Simulation summary

Zr₅ZnSi₃ [P6₃/mcm, No. 193]
functional: DFT-r2SCAN
absorption cross section per unit volume of a small sphere in water from 400 to 700 nm: 14 μm²/μm³
absorption cross section per unit volume of a small sphere in water from 700 to 1350 nm: 5.8 μm²/μm³

La2Zn2Al [Cmmm]
functional: DFT-r2SCAN
colour parameter L*: 81
CIELAB red-green coordinate a*: 1
b* (CIELAB color): 0.00
C*ab: 1